[DFT-r2SCAN] InAl3(BO3)4 (space group R32), at 600 K: frequency at 50% cumulative lattice thermal conductivity = 101 cm⁻¹, frequency at 90% cumulative lattice thermal conductivity = 370 cm⁻¹
[DFT-r2SCAN] Zn3GaB6PO12 (space group R3m): root-mean-square displacement of Zn along one axis at 0 K = 0.041 Å, root-mean-square displacement of Ga along one axis at 0 K = 0.037 Å, root-mean-square displacement of B along one axis at 0 K = 0.048 Å, root-mean-square displacement of P along one axis at 0 K = 0.045 Å, root-mean-square displacement of O along one axis at 0 K = 0.049 Å